r2SCAN predicts that Zr2Fe3Ni (space group P63/mmc) has a mean energy of a set of vacancies of 2.41 eV. r2SCAN+rVV10 gives ThNi<sub>3</sub> (space group Immm, no. 71) a volume of 15.2 Å³ per atom. r2SCAN+rVV10 predicts that YBiS<sub>3</sub> (space group Pnma, no. 62) has a net moment of 0.00 μB per atom. r2SCAN predicts that Al3BC3 (space group R3c) has a density of 2.89 g/cm³, an energy above competing phases of 87 meV/atom and a cohesive energy of 5.82 eV/atom. Experiment gives Al3BC3 (phase not stated) a density of 2.58 g/cm³ (ceramic).